{"formula": "KGeOsW5Te7", "sg": "P1", "xc": "a learned potential, on a structure that the potential relaxed and DFT didn't", "volume by a learned potential, on a structure that it relaxed and DFT didn't [Å³ per atom]": 24.72, "formation energy by a learned potential, on a structure that it relaxed and DFT didn't [eV per atom]": -0.065, "energy above rivals by a learned potential, on a structure that it relaxed and DFT didn't [meV per atom]": 176}
{"formula": "Na2SrMg(PO4)2", "sg": "C2/c", "xc": "r²SCAN", "shear modulus [GPa]": 57, "Young's modulus [GPa]": 141}
{"formula": "Pd4Pt4Bi", "sg": "I4/mmm", "xc": "the RPA on formation and cohesion (on r²SCAN's orbitals)", "formation energy by the RPA [eV per atom]": -0.14, "cohesive energy by the RPA [eV per atom]": 4.49}
{"formula": "NaCl-type thorium monoantimonide", "xc": "r²SCAN+rVV10", "calculated band gap [eV]": 0.00}